crystal, space group, method, remark, result
AsSbSe3, R3m, DFT-LDA, -, G_VRH 32.61 GPa; polycrystalline Young's modulus (Hill) 80.32 GPa; elastic constant C11 115.4 GPa; elastic constant C12 30.28 GPa; elastic constant C13 30.98 GPa; elastic constant C33 57.33 GPa
YAlN2, R-3m, PET-MAD-S 1.6+D3(BJ) (machine-learned potential), -, G_VRH 113.6 GPa; polycrystalline Young's modulus (Hill) 284.6 GPa; elastic constant C11 353.1 GPa; elastic constant C12 127.2 GPa; elastic constant C13 83.33 GPa; elastic constant C33 433.6 GPa
Sc₃AlN₄, Pmmm, DFT (PBEsol), -, "G_VRH 164.2 GPa; polycrystalline Young's modulus (Hill) 394.4 GPa; Poisson's ratio (Hill) 0.201; vL (polycrystal) 10.10 km/s; speed of sound (shear waves, polycrystal) 6.178 km/s"
erbium dialuminide, Fd3̄m, MACE-MPA-0 (machine-learned potential), -, G_VRH 59.45 GPa; polycrystalline Young's modulus (Hill) 142.3 GPa; elastic constant C11 162.1 GPa; elastic constant C12 36.39 GPa; elastic constant C44 57.28 GPa; Poisson's ratio (Hill) 0.197
ScRuFe₂O₆, R3, PET-OMat-S (machine-learned potential), -, G_VRH 64.01 GPa; polycrystalline Young's modulus (Hill) 172.4 GPa; elastic constant C11 279.9 GPa; elastic constant C12 156.0 GPa; elastic constant C13 147.9 GPa; elastic constant C33 231.7 GPa
MoTeC2Se2, P2/m, SevenNet-0 (machine-learned potential), doubtful: it relaxed to a cell whose proportions differ from the given one's by over 8%, G_VRH 23.25 GPa; polycrystalline Young's modulus (Hill) 63.08 GPa
InN, P63/mmc, DFT-LDA, -, G_VRH 43.94 GPa; polycrystalline Young's modulus (Hill) 121.6 GPa; relative energy vs. the wurtzite polymorph 316.9 meV/atom; Poisson's ratio (Hill) 0.383
AlIn₃PSb₃, R3m, DFT (PBEsol), -, G_VRH 23.97 GPa; polycrystalline Young's modulus (Hill) 61.90 GPa; elastic constant C11 86.16 GPa; elastic constant C12 33.47 GPa; elastic constant C13 28.04 GPa
Ru2Ni3Zn, P4/mmm, MACE-MPA-0 (machine-learned potential), -, G_VRH 98.74 GPa; polycrystalline Young's modulus (Hill) 256.3 GPa; elastic constant C11 333.6 GPa; elastic constant C12 137.3 GPa; elastic constant C13 169.8 GPa; elastic constant C33 281.5 GPa
Zr₂TiSiO₈, I4̄m2, rigid-ion Morse (force field), -, G_VRH 83.18 GPa; polycrystalline Young's modulus (Hill) 222.8 GPa; elastic constant C11 433.3 GPa; elastic constant C12 152.3 GPa; elastic constant C13 126.5 GPa; elastic constant C33 407.1 GPa
B1 magnesium telluride, -, r2SCAN meta-GGA, -, G_VRH 34.21 GPa; polycrystalline Young's modulus (Hill) 83.73 GPa; elastic constant C11 95.62 GPa; elastic constant C12 27.94 GPa; elastic constant C44 34.46 GPa
MnFePdNi5, Amm2, MACE-MPA-0 (machine-learned potential), -, G_VRH 92.34 GPa; polycrystalline Young's modulus (Hill) 238.4 GPa